Computed values

- galaxite (MnAl2O4), temperature: 100: r2SCAN+U (remark: without scattering by spins) phonon thermal conductivity κ_ph in the direction where it is highest, from the Boltzmann equation with r2SCAN+U at 100 K 169.91 W/m-K, directionally averaged isotopically pure lattice thermal conductivity κ_lat at 100 K from the Boltzmann transport equation with r²SCAN+U 170.24 W/m-K, lattice thermal conductivity along the a axis at 100 K from the Boltzmann transport equation with r2SCAN+U 169.91 W/m-K, b-axis lattice thermal conductivity κ_l at T = 100 K from Boltzmann transport theory at the r²SCAN+U level 169.91 W/m-K, phonon thermal conductivity in the c direction at 100 K from the BTE with r2SCAN+U force constants 169.91 W/m-K
- BaCu(AsO4)F (space group P212121), temperature: 100: r2SCAN+U (remark: without scattering by spins) phonon thermal conductivity κ_ph in the direction where it is highest, from the Boltzmann equation with r2SCAN+U at 100 K 4.48 W/m-K, directionally averaged isotopically pure lattice thermal conductivity κ_lat at 100 K from the Boltzmann transport equation with r²SCAN+U 3.88 W/m-K, lattice thermal conductivity along the a axis at 100 K from the Boltzmann transport equation with r2SCAN+U 3.00 W/m-K, b-axis lattice thermal conductivity κ_l at T = 100 K from Boltzmann transport theory at the r²SCAN+U level 4.10 W/m-K, phonon thermal conductivity in the c direction at 100 K from the BTE with r2SCAN+U force constants 4.48 W/m-K